DFT results

## Ca$_4$Rh$_3$CuH$_{12}$ in Im$\bar{3}$m
DFT-r2SCAN results
crystallographic density D$_x$: 4.72 g/cm3
cohesive energy (E$_{coh}$): 3.43 eV/atom
DOS(E$_F$): 0.135 per eV per atom

## Rb$_2$Ga$_2$Sb$_2$O$_7$ in P$\bar{3}$m1
DFT-r2SCAN results
formation enthalpy: -1.85 eV/atom

## W$_2$AlB$_6$ in R$\bar{3}$m
DFT-r2SCAN results
net spin moment: 0.00 μB/atom

## K2UO4 in I4/mmm, (001) surface
r²SCAN+rVV10 results
semi-local DFT ionization potential (IP): 4.28 eV
CBM depth below vacuum (semi-local functional): 2.04 eV

## Cs$_2$AlH$_5$ in P4/mmm
QSGW results
QSGW direct band gap: 5.84 eV

## silicon monotelluride in Cmc2$_1$
r²SCAN+rVV10 with independent particles and HSE06's gap, where absorption reaches 1 per μm results
remark: by direct transitions alone, 0.45 eV above the indirect gap
threshold energy hν for an absorption coefficient of 1 per micron: 1.44 eV

## RbLiSiF$_6$ in P6$_3$mc
DFT-r2SCAN results
crystallographic density D$_x$: 3.16 g/cm3
cohesive energy (E$_{coh}$): 4.72 eV/atom

## FePd$_5$CuIn in P4/mmm
DFT-r2SCAN results
formation enthalpy: -0.34 eV/atom

## SrPt3AlSi in P-6m2
DFT-PBE results
crystallographic density D$_x$: 11.08 g/cm3
energy relative to the most stable decomposition products: 1 meV atom⁻¹
cohesive energy (E$_{coh}$): 5.31 eV/atom
DOS(E$_F$): 0.44 per eV per atom

## NbO$_2$(ClO$_2$) in P2$_1$
r²SCAN+D4 results
crystallographic density D$_x$: 3.67 g/cm3

## Li$_2$AlSb in F$\bar{4}$3m, wavelength: 250, thickness: 10
PBEsol, for the best-conducting or the mean polarisation results
lowest plasmon resonance energy (max-conductivity or avg. polarization): 13.14 eV

## Li$_5$BaF$_7$ in P31c
r²SCAN, of the electrons alone, at long wavelengths results
refractive index: 1.458
birefringence: 0.001

## ordered In$_{0.5}$Ga$_{0.5}$Se in R3m, gap: HSE06, wavelength: 821, thickness: 500
r²SCAN with independent particles and HSE06's gap, where absorption reaches 1 per μm results
threshold energy hν for an absorption coefficient of 1 per micron: 1.59 eV

## Nb3Se4 in P63/m
r²SCAN, from the Fermi surface results
mean plasma frequency: 1.67 eV

## Cs2LiRhCl6 in P-3m1
r²SCAN+rVV10 results
mean atomic volume: 26.0 Å3/atom

## nickel monotelluride in F$\bar{4}$3m
r²SCAN+rVV10 results
formation enthalpy: -0.05 eV/atom
lab value: NiTe (P63/mmc): formation enthalpy -38 kJ/mol (298 K)